Computed values

BaLu3ZrN5 in R3m, rhombohedral by r2SCAN meta-GGA => calculated band gap 0.19 eV
K2COS2·2H2O in C2 by r2SCAN meta-GGA => density 1.78 g/cm³, energy above competing phases 61 meV/atom, cohesive energy 3.82 eV/atom
TlCrF3 in I4/mcm, tetragonal, gap: HSE06, wavelength: 589, thickness: 500 by r2SCAN+U with independent particles and HSE06's gap, at long wavelengths => long-wave refractive index by independent particles 1.86, long-wave birefringence by independent particles 0.067
CuF3 in I4/mcm by r2SCAN meta-GGA => largest atomic moment 1.09 μB, magnetisation 0.00 T, lead of parallel spins over the best other order -385 meV per magnetic atom
Ca2Rh3O8 in R-3m, rhombohedral, double counting: following, kelvin: 600 by PBEsol+DMFT at 600 K, paramagnetic => paramagnet's gap by DMFT 0.0 eV, mass enhancement by DMFT 1.5, electronic heat capacity coefficient γ by DMFT, per formula unit 37.5 mJ/(mol K²), paramagnet's largest lasting local moment along one axis by DMFT 0.4 μB, largest instantaneous local moment along one axis by DMFT 1.37 μB
Sc3B2H4 in R-3m, rhombohedral by DFT (PBE) => net moment 0.00 μB per atom
SrPbHf2O6 in R3, rhombohedral by r2SCAN+rVV10 => energy of formation -3.28 eV per atom
Ba2Mn3FeAs4 in Pmma, orthorhombic by r2SCAN meta-GGA => largest atomic moment 3.90 μB, magnetisation 0.00 T, lead of parallel spins over the best other order -324 meV per magnetic atom
Na2MnRuO4 in C2/m, monoclinic by r2SCAN+U (remark: the magnetic order is undecided) => net moment 0.38 μB per atom
TlMgBr3 in P6_3/mmc, hexagonal by r2SCAN meta-GGA => density 5.14 g/cm³, energy above competing phases 35 meV/atom, cohesive energy 2.96 eV/atom
CsAgBr3 in I4/mmm, tetragonal by r2SCAN+rVV10 => volume 31.1 Å³ per atom
NpNi4Cd in F-43m, cubic by r2SCAN meta-GGA => energy of formation -0.22 eV per atom
vacancy-ordered double perovskite Cs2WCl6 in Fm-3m by r2SCAN+U+rVV10 => net moment 0.00 μB per atom
LaMnSn2 in P4/nmm by r2SCAN meta-GGA => density 6.70 g/cm³, energy above competing phases 36 meV/atom, cohesive energy 3.95 eV/atom, states at Fermi level 0.52 per eV per atom
Tl2PbCl4 in I-42d, tetragonal by r2SCAN+rVV10 => energy of formation -1.30 eV per atom
LiLa2ReO6 in P2_1/c, monoclinic by DFT (PBE) => net moment 0.00 μB per atom
NdTcB2O8 in P-1, triclinic by r2SCAN+rVV10 (remark: 4f levels left out) => calculated least direct gap 3.84 eV
YNi2B2C in I4/mmm by DFT (PBE) => calculated band gap 0.00 eV [measured: band gap 0 eV (a metal, no gap)]
La2O2(CO3) in Cmcm, orthorhombic by DFT (PBE) => energy of formation -2.81 eV per atom
Rb3FeO4 in I-42m by DFT (PBE) => energy of formation -1.38 eV per atom
Zn2Ti3O8 in P4_332, cubic by r2SCANh => volume 11.2 Å³ per atom
Fe2GaAl in I4/mmm by r2SCAN meta-GGA => density 6.73 g/cm³, energy above competing phases 78 meV/atom, cohesive energy 4.05 eV/atom, states at Fermi level 0.38 per eV per atom
BaRh2PbBi in I4mm, tetragonal by r2SCAN meta-GGA => largest atomic moment 0.29 μB, magnetisation 0.06 T, size of the spin polarisation at Fermi level 31 %, lead of parallel spins over the best other order 0.0 meV per magnetic atom
Tl2SnS3 in C2/m, monoclinic by HSE06 hybrid DFT => calculated least direct gap 1.56 eV [measured: band gap 1.44 eV (monoclinic)]